Zn2In2S5 (space group R3m), orbitals: In S Zn; r2SCAN+rVV10; In s-orbital weight at EF in the free-standing layer: 24 %; relative In p orbital weight at the Fermi energy of a free-standing single layer: 5 %; S s-orbital weight at EF in the free-standing layer: 5 %; relative S p orbital weight at the Fermi energy of a free-standing single layer: 57 %; Zn s-orbital weight at EF in the free-standing layer: 1 %; monolayer Zn(d) PDOS fraction at EF: 4 %